- SiO2 (amorphous, surface OH: 4.1 nm⁻²), band of the umbrella of CH3 bonded to N (2 modes per cell) at the reacting site before the step (O)2Hf(NEtMe)2* + H2O → (O)2Hf(NEtMe)(OH)* + HNEtMe (earlier: Hf(NEtMe)4 binds at O-H and loses NEtMe as HNEtMe, then the grafted group loses NEtMe as HNEtMe to another O-H), 1.5 nm² surface cell: r²SCAN+rVV10 (remark: not checked against measurements; one small patch, and a learned potential made the glass) out-of-plane IR intensity per cell 1.3 km/mol